With HSE06, we obtain for LiZnN (space group Pnma) a net moment of 0.00 μB/atom. With r²SCAN+rVV10, we obtain for TlLuMg3S5 (space group P2/m) a net moment of 0.00 μB/atom. Calculations on Cr5Ga3 (space group I4/mcm) with PBEsol yield a net moment of 0.00 μB/atom. With r2SCAN, we obtain for Hf2Ni3Be14 (space group R-3m) a net moment of 0.00 μB/atom. Calculations on C7H8S2 (space group P1) with r²SCAN+D4 yield a net moment of 0.00 μB/atom. Calculations on CaNb2O4 (space group Pnnm) with PBE yield a net moment of 0.00 μB/atom. With r2SCAN, we obtain for BaMgCu2P2 (space group P-3m1) a net moment of 0.00 μB/atom. With PBE, we obtain for Na3Ge (space group P63/mmc) a net moment of 0.00 μB/atom. Calculations on LiCrO2 (space group Cmc21) with r2SCAN yield a net moment of 0.00 μB/atom. With HSE06, we obtain for AcSiO2N (space group Cmc21) a net moment of 0.00 μB/atom. Calculations on Ra3Sm4O9 (space group P-6) with r2SCAN (remark: 4f moments left out) yield a net moment of 0.00 μB/atom. Calculations on Au2SiS4 (space group P2/c) with r²SCAN+rVV10 yield a net moment of 0.00 μB/atom. Calculations on Cs2KOsO6 (space group Pmn21) with r2SCAN (remark: the magnetic order is undecided) yield a net moment of 0.10 μB/atom. Calculations on Mn4O2I3Br (space group Amm2) with r2SCAN yield a net moment of 0.00 μB/atom. Calculations on SrLaRu4As4 (space group C2/m) with PBEsol yield a net moment of 0.00 μB/atom. With r2SCAN, we obtain for Ti2TaO6 (space group P42/mnm) a net moment of 0.11 μB/atom. With r²SCAN+U, we obtain for Sr2CeZrO6 (space group P21/c) a net moment of 0.00 μB/atom. With PBE, we obtain for TlVI3 (space group P63/mmc) a net moment of 0.00 μB/atom. With PBE, we obtain for PrP2 (space group P21/c) (remark: 4f moments left out) a net moment of 0.00 μB/atom. Calculations on AgCuS (space group Pnma) with PBEsol yield a net moment of 0.00 μB/atom. Calculations on Cs3YH6 (space group P21/c) with PBE yield a net moment of 0.00 μB/atom. Calculations on RbFeTe2 (space group F222) with r²SCAN+rVV10 yield a net moment of 0.00 μB/atom. With HSEsol, we obtain for Cs2Pt3Se4 (space group R-3m) a net moment of 0.00 μB/atom. With r2SCAN, we obtain for MoCo3B2 (space group P6/mmm) a net moment of 0.00 μB/atom. Calculations on HSBr (space group P21) with r²SCAN+D4 yield a net moment of 0.00 μB/atom. With PBE, we obtain for Heusler ScPd2In (space group Fm-3m) a net moment of 0.00 μB/atom. Calculations on Nb2P5 (space group P21/m) with r2SCAN yield a net moment of 0.00 μB/atom. With r²SCAN+U, we obtain for VPoCl6 (space group P-31m) a net moment of 0.00 μB/atom. Calculations on Mn2NiBe3 (space group P63/mmc) with r2SCAN yield a net moment of 0.00 μB/atom. Calculations on LiLu3Au2In3 (space group P-62m) with r2SCAN yield a net moment of 0.00 μB/atom. With HSE06, we obtain for K2MgSi2N4 (space group C222) a net moment of 0.00 μB/atom. Calculations on K2OsI6 (space group P21/c) with r²SCAN+rVV10 yield a net moment of 0.00 μB/atom.